When boron trapped by the molybdenum vacancy in cubic trimolybdenum silicide [Pm-3n] (B with 2 Si and 6 Mo neighbors) is calculated with PBEsol on rescaled r²SCAN geometries (remark: not checked against measurements), the binding energy of interstitial boron to the vacancy excluding ZPE (positive for attraction) is 3.50 eV and the energy released when the vacancy captures an interstitial B atom (positive if exothermic, with r²SCAN zero-point correction) is 3.55 eV. We ran PBEsol on rescaled r²SCAN geometries on B trapped at a vacancy of V in V2AlC [P63/mmc] (B next to 3 C) (remark: not checked against measurements) and found that its binding energy of interstitial boron to the vacancy excluding ZPE (positive for attraction) is 2.19 eV and its energy released when the vacancy captures an interstitial B atom (positive if exothermic, with r²SCAN zero-point correction) is 2.17 eV.